First-principles data

Ca<sub>4</sub>Pd<sub>3</sub>Ga [No. 25] by DFT (r2SCAN) => permittivity at 633 nm (ε1) -6.3, permittivity at 633 nm (ε2) 13
Pd<sub>3</sub>Pt<sub>4</sub>In<sub>2</sub> [No. 12] by DFT (r2SCAN) => permittivity at 633 nm (ε1) -12, permittivity at 633 nm (ε2) 24
YPdBC [No. 129] by DFT (r2SCAN) => permittivity at 633 nm (ε1) 7.7, permittivity at 633 nm (ε2) 14
SrPd<sub>9</sub>Ge<sub>3</sub> [No. 12] by DFT (r2SCAN) => permittivity at 633 nm (ε1) -6.7, permittivity at 633 nm (ε2) 20
Ba<sub>2</sub>Ag<sub>5</sub>Zn<sub>5</sub> [No. 38] by DFT (r2SCAN) => permittivity at 633 nm (ε1) -13, permittivity at 633 nm (ε2) 14
Ta3Nb2Ir [Cmmm] by DFT (r2SCAN) => permittivity at 633 nm (ε1) -4.5, permittivity at 633 nm (ε2) 28
Sr2Pd4AuGe3 [P-4m2] by DFT (r2SCAN) => permittivity at 633 nm (ε1) -8.4, permittivity at 633 nm (ε2) 9.9
Ag<sub>6</sub>ZnAl<sub>5</sub> [No. 12] by DFT (r2SCAN) => permittivity at 633 nm (ε1) -18, permittivity at 633 nm (ε2) 20